crystal	symmetry	case	functional	remark	energy of substitution [eV]
SnHg₃S₄	#121	substitutional copper impurity at the tin site, 1 in 4	DFT-PBEsol	-	-0.45
1T-titanium disulfide	-	substitutional gold impurity at the titanium site, 1 in 9	DFT (LDA)	-	5.41
MgSn₄Se₅	#12	substitutional germanium impurity at the tin site (site 2 of 2), 1 in 12	DFT-HSE06	doubtful: a reported test of magnetic order or of stability may not show what is said of it	0.51
Au₃Ag₂In₃	#12	substitutional lead impurity at the indium site (next to 4 Ag and 6 Au), 1 in 9	optB88-vdW	doubtful: it includes the strain energy of another functional's geometry	0.35
ordered W₀.₅Mo₀.₅S₂	-	substitutional scandium impurity at the molybdenum site in a sheet, 1 in 6	DFT-PBEsol	doubtful	0.53
InSnBi	#216	substitutional thallium impurity at the indium site, 1 in 8	SG4	doubtful: it includes the strain energy of another functional's geometry	-0.11
In₃Al₃P₅Sb	#6	substitutional tin impurity at the aluminum site (site 3 of 3), 1 in 6	SevenNet-l3i5 (machine-learned potential)	-	1.02
Zn₂Sn₂PSb₃	#5	substitutional indium impurity at the zinc site, 1 in 8	r²SCAN+SOC	doubtful: it includes the strain energy of another functional's geometry	0.47
Mg₂NbRh₄In	#123	substitutional nickel impurity at the rhodium site, 1 in 16	DFT-r2SCAN	-	1.17
CaTi₃Bi₄	#69	substitutional vanadium impurity at the titanium site (site 2 of 2), 1 in 12	DFT-r2SCAN	-	0.98
FeCo₃Ni₈	#162	substitutional gold impurity at the nickel site (next to 3 Fe and 9 Ni), 1 in 24	MS-PBEl	doubtful: it includes the strain energy of another functional's geometry	0.62
TiFeO₄	#119	substitutional cobalt impurity at the iron site, 1 in 5	DFT-r2SCAN	-	1.15
Si3C2Sn	P3m1	P substituting for C (site 2 of 4), 1 in 12	DFT-PBEsol	-	-1.35
Mg6PtGa2	P31m	Pb substituting for Mg (13-fold site), 1 in 36	optPBE-vdW	doubtful: it includes the strain energy of another functional's geometry	0.47
TaWMoCo₉	#160	substitutional niobium impurity at the tantalum site, 1 in 4	DFT-PBEsol	-	0.23
PdNiGe	#129	substitutional molybdenum impurity at the nickel site, 1 in 8	DFT-HSE06	-	2.77
AuSn₂	#15	substitutional bismuth impurity at the tin site, 1 in 16	BLYP	doubtful: it includes the strain energy of another functional's geometry	0.02
Ga₂Al₄As₅Sb	#8	substitutional germanium impurity at the arsenic site (site 2 of 5), 1 in 15	PET-MAD-S 1.6 (machine-learned potential)	-	1.63
La2Ir3Ga	R-3m	Pd substituting for Ir, 1 in 12	DFT-r2SCAN	-	-0.16
La₄PtSeS₂	#10	substitutional phosphorus impurity at the sulfur site (site 1 of 2), 1 in 8	vdW-DF-C09	doubtful: it includes the strain energy of another functional's geometry	1.73
TaNi₅	#65	substitutional scandium impurity at the tantalum site, 1 in 6	BEEF-vdW	doubtful: it includes the strain energy of another functional's geometry	-0.28
Pb₂Sn₄S₃Se₃	#10	substitutional indium impurity at the tin site (site 1 of 2), 1 in 8	rev-vdW-DF2	doubtful: it includes the strain energy of another functional's geometry	0.30
half-Heusler MgNiSb	#216	substitutional indium impurity at the magnesium site, 1 in 8	DFT-PBEsol	-	0.52
beta-zinc diphosphide	-	substitutional chlorine impurity at the phosphorus site (site 3 of 4), 1 in 16	DFT (LDA)	doubtful: it includes the strain energy of another functional's geometry	0.42